Relaxed structures from a DFT study of an As dangling bond (backed by three Ga) near the interface of HfO2 on GaAs(110)

They can include metastable forms and reference structures, such as a clean host or a free molecule. Learned potentials proposed many of the starting structures, and made any amorphous part.

A reaction's end (As48ClGa48H4Hf39O78, net moment 1 μB), relaxed in HSE06:
218
Lattice="11.3358 0 0 0 12.0234 0 -0.0142 0.5917 27.5038" pbc="T T T"
As 7.07 0.153 0.035
Ga 8.228 2.296 0.113
As 1.226 0.166 0.337
As 6.852 4.351 0.27
Ga 2.823 2.083 0.456
As 1.355 4.095 0.456
Ga 8.751 10.45 0.535
Ga 8.426 6.149 0.55
Ga 2.601 10.191 0.593
As 1.259 8.101 0.745
Ga 2.662 6.09 0.768
As 7.377 8.398 0.84
Ga 5.841 0.215 2.211
As 9.817 2.249 2.214
Ga 0.029 0.314 2.44
As 4.295 2.153 2.439
Ga 5.656 4.203 2.41
Ga 11.291 4.176 2.439
As 4.287 10.278 2.398
As 9.882 6.226 2.534
As 4.329 6.252 2.515
As 9.995 10.325 2.62
Ga 11.247 8.246 2.719
Ga 5.694 8.284 2.654
Ga 8.515 2.204 4.309
As 7.075 0.218 4.367
As 1.448 4.218 4.404
As 7.069 4.195 4.432
Ga 2.867 10.29 4.418
As 1.437 0.273 4.465
Ga 2.913 2.221 4.452
Ga 2.859 6.232 4.485
Ga 8.467 6.193 4.517
Ga 8.505 10.277 4.541
As 7.121 8.248 4.607
As 1.466 8.255 4.575
As 9.925 2.23 6.348
Ga 5.687 0.217 6.383
Ga 0.033 4.216 6.397
Ga 0.025 0.236 6.478
As 4.269 2.221 6.485
Ga 5.686 4.212 6.457
As 4.274 6.232 6.496
As 9.94 6.223 6.473
Ga 0.022 8.231 6.545
Ga 5.666 8.251 6.547
As 4.246 10.258 6.455
As 9.954 10.251 6.519
As 7.115 0.204 8.375
Ga 8.522 2.215 8.362
As 1.458 4.228 8.385
As 1.409 0.227 8.515
Ga 2.853 2.202 8.485
As 7.095 4.222 8.459
Ga 2.872 6.223 8.505
Ga 8.518 6.222 8.468
As 1.442 8.228 8.533
As 7.104 8.246 8.518
Ga 2.84 10.249 8.468
Ga 8.551 10.227 8.525
As 9.976 2.238 10.339
Ga 0.071 4.224 10.372
Ga 5.686 12.214 10.362
As 4.25 2.187 10.488
Ga 5.641 4.202 10.452
As 4.269 6.245 10.52
As 9.933 6.205 10.458
Ga 5.66 8.264 10.492
As 9.995 10.204 10.528
As 4.205 10.252 10.486
Ga 0.054 8.167 10.555
Ga 0.034 12.239 10.573
As 7.29 12.211 12.215
Ga 8.507 2.301 12.268
As 1.54 4.193 12.317
As 7.031 4.221 12.444
Ga 8.395 6.233 12.372
As 7.035 8.258 12.484
Ga 8.586 10.139 12.537
Ga 2.739 10.223 12.507
Ga 2.924 2.149 12.594
Ga 2.987 6.158 12.646
As 1.456 8.134 12.576
As 1.373 12.258 12.658
Ga 5.687 12.088 13.955
Ga 0.015 4.517 14.146
As 10.036 2.364 14.191
As 9.688 6.251 14.401
Ga 11.191 8.199 14.441
As 4.162 10.235 14.409
Ga 5.695 4.169 14.543
Ga 5.646 8.25 14.533
As 4.367 2.074 14.552
Ga 11.128 12.249 14.649
As 4.296 6.197 14.725
As 9.815 10.208 14.676
H 8.999 2.445 15.288
O 1.193 5.103 15.392
O 6.463 11.669 15.614
H 6.591 8.468 15.756
O 7.012 4.127 15.945
O 0.411 8.038 16.312
O 0.088 0.73 16.5
Hf 8.328 5.624 16.734
Hf 4.373 11.916 16.655
Hf 1.586 6.264 16.835
O 8.669 7.878 17.185
O 9.053 3.816 17.285
O 3.079 1.203 17.448
O 6.522 6.281 17.44
Hf 10.241 9.049 17.367
Hf 7.245 11.626 17.405
O 5.849 1.2 17.473
O 2.73 10.759 17.505
Hf 6.919 2.869 17.618
O 8.521 1.32 17.656
Hf 10.387 2.344 17.665
O 2.905 4.916 17.68
O 3.231 7.477 17.652
O 5.362 10.529 17.802
O 8.977 10.643 17.786
O 5.095 3.8 17.871
O 0.248 5.531 18.027
Hf 4.639 5.936 18.069
Hf 1.296 12.211 18.063
O 1.084 2.464 18.188
Hf 3.206 3.026 18.388
Hf 3.68 9.285 18.527
O 8.762 5.957 18.697
O 0.013 10.444 18.721
Hf 7.421 7.55 18.923
O 10.818 0.928 19.116
O 10.655 7.945 19.062
O 5.281 7.782 19.228
O 7.291 11.756 19.482
O 7.149 3.207 19.64
O 10.421 3.42 19.632
Hf 10.576 5.937 19.63
Hf 9.369 11.65 19.603
O 2.142 9.079 19.895
O 7.693 9.24 19.875
O 1.945 0.709 19.966
O 4.335 2.173 20.03
O 2.237 3.774 20.035
O 4.851 5.257 20.025
O 4.221 10.305 20.245
Hf 0.73 2.421 20.44
Hf 0.155 9.162 20.438
Hf 6.28 10.45 20.643
O 7.227 6.66 20.719
Hf 8.778 3.321 20.895
O 8.951 1.213 20.953
Hf 5.516 3.478 20.976
O 0.687 6.367 21.035
O 10.111 10.615 21.149
Hf 3.491 0.612 21.24
O 9.435 5.214 21.163
Hf 5.288 6.869 21.298
O 3.307 7.076 21.483
Hf 2.292 5.169 21.569
O 5.417 12.107 21.561
O 10.121 8.07 21.679
Hf 3.135 9.168 21.814
O 5.328 8.84 21.975
O 0.173 1.285 22.076
O 0.911 3.693 22.114
O 7.241 4.228 22.082
O 4.086 4.232 22.263
O 1.151 8.91 22.262
O 7.481 10.816 22.31
Hf 8.189 6.125 22.506
O 2.979 11.104 22.506
O 2.879 1.866 22.591
O 5.905 2.29 22.704
O 9.323 2.948 22.831
Hf 9.144 9.56 22.814
Hf 9.689 0.86 22.853
O 7.795 8.065 22.961
O 5.925 6.373 23.12
Hf 0.191 7.244 23.067
O 1.783 5.903 23.388
Hf 6.228 12.265 23.371
O 10.003 6.004 23.57
Hf 0.95 2.407 23.749
O 10.063 11.141 23.826
O 7.911 1.088 24.019
Hf 4.215 3.011 23.976
Hf 7.61 3.118 24.002
Hf 6.188 8.777 23.974
O 3.378 8.96 23.979
O 10.205 8.533 24.201
O 5.392 10.639 24.188
O 7.854 5.233 24.431
O 4.567 0.955 24.481
Hf 3.385 11.36 24.503
O 10.693 1.464 24.603
H 7.799 9.727 24.559
O 1.672 12.439 24.663
O 4.004 5.033 24.8
O 2.417 3.215 24.852
O 0.194 4.23 24.916
O 5.933 3.502 24.997
Hf 5.847 5.652 25.094
O 0.843 7.268 25.201
Hf 9.814 5.082 25.347
Hf 2.039 5.265 25.282
O 0.84 9.861 25.358
Hf 11.271 11.698 25.412
O 6.032 7.547 25.462
Hf 2.468 8.583 25.667
O 8.831 3.36 25.811
Hf 10.664 8.597 26.092
O 3.239 10.414 26.305
O 3.137 6.833 26.405
O 9.684 6.765 26.562
O 9.99 10.464 26.665
H 3.889 2.648 26.828
Cl 5.754 9.721 27.059

A reaction's end (As48ClGa48H3Hf39O78), relaxed in HSE06:
217
Lattice="11.3358 0 0 0 12.0234 0 -0.0142 0.5917 27.5038" pbc="T T T"
As 7.106 0.092 0.037
Ga 8.222 2.275 0.11
As 1.264 0.134 0.292
As 6.915 4.381 0.287
Ga 2.852 2.054 0.438
As 1.295 3.998 0.449
Ga 2.632 10.155 0.546
Ga 8.861 10.474 0.583
Ga 8.585 6.104 0.653
As 1.269 8.079 0.719
As 7.522 8.345 0.742
Ga 2.56 6.003 0.803
Ga 5.878 0.199 2.211
As 9.818 2.174 2.211
As 4.288 10.282 2.344
Ga 0.083 0.279 2.417
As 4.321 2.123 2.421
Ga 5.684 4.174 2.411
Ga 5.585 8.243 2.401
Ga 11.332 4.056 2.489
As 4.293 6.179 2.474
As 9.999 6.125 2.605
Ga 11.29 8.197 2.724
As 10.063 10.287 2.655
Ga 8.527 2.156 4.316
As 1.469 0.236 4.446
As 7.086 0.174 4.367
As 1.491 4.148 4.427
As 7.088 4.148 4.426
As 7.127 8.202 4.364
Ga 2.881 10.25 4.403
Ga 2.963 2.171 4.463
Ga 8.483 6.148 4.506
Ga 2.874 6.185 4.494
Ga 8.513 10.239 4.521
As 1.499 8.209 4.573
As 9.938 2.187 6.346
Ga 5.705 0.177 6.392
Ga 0.039 4.18 6.403
Ga 5.691 8.211 6.406
As 4.271 10.212 6.421
Ga 0.032 0.197 6.456
As 4.3 2.174 6.496
Ga 5.706 4.173 6.459
As 4.304 6.186 6.478
As 9.945 6.188 6.466
Ga 0.03 8.197 6.538
As 9.957 10.203 6.501
Ga 8.528 2.187 8.365
As 1.471 4.197 8.385
As 7.107 8.209 8.422
Ga 2.849 10.214 8.444
As 7.13 12.188 8.379
As 1.419 0.183 8.491
Ga 2.853 2.17 8.481
As 7.107 4.185 8.462
Ga 2.884 6.2 8.494
Ga 8.522 6.194 8.464
As 1.458 8.188 8.517
Ga 8.557 10.192 8.513
As 9.989 2.209 10.339
Ga 0.073 4.208 10.372
Ga 5.637 4.182 10.448
Ga 5.655 8.241 10.42
Ga 5.683 12.196 10.352
As 4.245 2.159 10.492
As 4.271 6.215 10.517
As 9.94 6.18 10.456
Ga 0.064 8.147 10.54
As 4.208 10.224 10.467
As 10.006 10.163 10.516
Ga 0.032 12.211 10.55
As 7.29 12.191 12.21
Ga 8.501 2.288 12.254
As 1.53 4.18 12.334
As 7.03 4.199 12.446
Ga 8.387 6.219 12.36
As 7.028 8.236 12.426
Ga 8.576 10.124 12.502
Ga 2.743 10.214 12.499
Ga 2.908 2.135 12.59
Ga 2.979 6.153 12.65
As 1.459 8.12 12.576
As 1.366 12.235 12.648
Ga 5.685 12.109 13.938
As 10.021 2.353 14.2
Ga -0.007 4.513 14.154
As 9.665 6.249 14.412
Ga 11.179 8.201 14.428
As 4.17 10.236 14.406
Ga 5.686 4.168 14.536
Ga 5.654 8.246 14.488
As 4.347 2.063 14.562
Ga 11.116 12.239 14.636
As 4.294 6.194 14.745
As 9.793 10.197 14.679
H 8.977 2.418 15.295
O 1.155 5.076 15.433
O 6.472 11.7 15.608
H 6.641 8.457 15.683
O 6.998 4.135 15.972
O 0.39 8.03 16.32
O 0.061 0.739 16.516
Hf 4.351 11.948 16.62
Hf 8.306 5.626 16.744
Hf 1.555 6.269 16.839
O 8.64 7.896 17.221
O 9.033 3.821 17.314
Hf 10.218 9.069 17.34
Hf 7.204 11.614 17.401
O 3.059 1.214 17.461
O 5.836 1.202 17.482
O 6.51 6.308 17.45
O 2.721 10.776 17.488
Hf 6.903 2.874 17.637
O 3.226 7.498 17.644
O 8.511 1.314 17.719
Hf 10.366 2.343 17.662
O 2.881 4.93 17.71
O 5.348 10.52 17.76
O 8.948 10.653 17.82
O 5.077 3.797 17.878
Hf 4.622 5.95 18.041
O 0.224 5.551 18.058
Hf 1.279 12.213 18.061
O 1.059 2.476 18.209
Hf 3.186 3.035 18.392
Hf 3.688 9.311 18.485
O 8.709 5.96 18.74
O 0.036 10.438 18.675
Hf 7.405 7.569 18.944
O 10.8 0.947 19.137
O 10.625 7.952 19.057
O 5.262 7.766 19.25
O 7.234 11.768 19.503
Hf 9.309 11.71 19.6
O 7.133 3.228 19.671
O 10.396 3.461 19.676
Hf 10.534 5.945 19.65
O 2.137 9.097 19.868
O 7.671 9.259 19.923
O 1.92 0.695 19.982
O 4.319 2.162 20.046
O 4.875 5.246 20.01
O 2.226 3.762 20.054
O 4.214 10.342 20.225
Hf 0.7 2.418 20.441
Hf 0.147 9.175 20.378
Hf 6.27 10.467 20.691
O 7.217 6.775 20.814
Hf 8.756 3.39 20.936
O 8.911 1.252 20.98
Hf 5.501 3.47 20.98
O 0.654 6.373 21.052
O 10.103 10.613 21.089
Hf 3.473 0.603 21.243
O 9.386 5.28 21.226
Hf 5.242 6.825 21.285
O 3.269 7.07 21.46
Hf 2.253 5.162 21.573
O 5.403 12.115 21.607
O 10.053 8.055 21.67
Hf 3.108 9.17 21.756
O 5.272 8.828 21.934
O 0.127 1.287 22.085
O 0.878 3.692 22.119
O 7.195 4.317 22.126
O 1.122 8.918 22.228
O 4.082 4.271 22.265
O 7.513 10.864 22.372
O 2.999 11.078 22.535
O 2.866 1.873 22.586
Hf 8.149 6.243 22.579
O 5.894 2.315 22.724
Hf 9.171 9.57 22.732
Hf 9.633 0.888 22.878
O 9.287 2.982 22.862
Hf 0.18 7.252 23.058
O 5.863 6.5 23.204
O 7.714 8.229 23.234
O 1.756 5.896 23.391
Hf 6.215 12.285 23.408
O 9.961 6.064 23.618
Hf 0.922 2.4 23.741
O 10.012 11.138 23.813
O 3.469 8.87 23.939
Hf 4.186 3.018 23.979
Hf 7.569 3.176 24.018
Hf 5.813 8.642 23.992
O 7.877 1.136 24.058
O 10.227 8.603 24.171
O 5.418 10.615 24.213
O 4.548 0.944 24.497
O 7.789 5.312 24.487
Hf 3.384 11.342 24.534
O 10.688 1.446 24.614
O 1.699 12.443 24.651
O 3.962 5.008 24.802
O 2.383 3.197 24.851
O 0.145 4.226 24.898
O 5.89 3.521 25.026
Hf 5.764 5.662 25.185
O 0.839 7.29 25.167
Hf 1.985 5.231 25.289
O 0.947 9.862 25.328
Hf 9.786 5.095 25.37
Hf 11.305 11.678 25.391
O 5.403 7.553 25.564
Hf 2.537 8.512 25.667
O 8.797 3.373 25.797
Cl 7.537 9.357 25.933
Hf 10.7 8.603 26.07
O 3.391 10.299 26.311
O 3.005 6.721 26.439
O 9.752 6.773 26.589
O 10.133 10.504 26.709
H 3.909 2.658 26.798
